Computed values

KGa$_{2}$VO$_{6}$ (I4$_{1}$/a) by r2SCAN+U => heat of formation -2.23 eV atom⁻¹
MgPt$_{3}$O$_{6}$ (C2/m) by hybrid DFT (HSE06) => mean atomic volume 12.3 Å³ per atom
Ge$_{3}$SiO$_{8}$ (P3$_{2}$21) by DFT (r2SCAN) => heat of formation -2.07 eV atom⁻¹
LaAuAl$_{4}$Ge$_{2}$ (R$\bar{3}$m) by DFT (r2SCAN) => density 5.87 g/cm^3, E$_{hull}$ (compound itself excluded from the hull) -12 meV/atom, cohesive energy of the solid 4.23 eV atom⁻¹, density of states at the Fermi level 0.20 per eV per atom
Ni$_{5}$Si$_{3}$(33$\bar{1}$) (C2/c), spin polarization neglected by DFT (r2SCAN) => surface formation energy 1.90 J/m2
FeThTe (F$\bar{4}$3m) by DFT (r2SCAN) => mean atomic volume 22.8 Å³ per atom
Ba$_{8}$ZrTi$_{7}$O$_{24}$ (I4mm) by r2SCANh => computed electronic band gap 3.11 eV
2H-carborundum (P6$_{3}$mc) by DFT (r2SCAN) => bulk modulus B$_{0}$ 228 GPa; vs measured: SiC (phase not stated): bulk modulus 220 GPa (approximate)